Ru(0001) slab with an ordered (2×2) overlayer of O adatoms in threefold hcp positions (¼ monolayer), S atom (bonded to H and C, and to Ru of the surface; donating an H bond to O) of intact adsorbed MeSH, surface coverage 0.99 nm⁻²
functional: RPBE ΔSCF on r2SCAN+rVV10 geometries
remark: not checked against measurements
core-level S 2p3/2 binding-energy shift (relative to S bonded to H and C in gaseous MeSH, after adding the adsorbate-free surface's work function): -0.98 eV

a-SiO2 (4.1 Si-CH3/nm²), S atom (in a molecule with no bond to the surface; bonded to H and C) of intact adsorbed PhSH, surface coverage 0.69 nm⁻²
functional: HSE06 ΔSCF on r2SCAN+rVV10 geometries
remark: not checked against measurements; one small patch, and a learned potential made the glass
core-level S 2p3/2 binding-energy shift (relative to S bonded to H and C in gaseous PhSH): -1.10 eV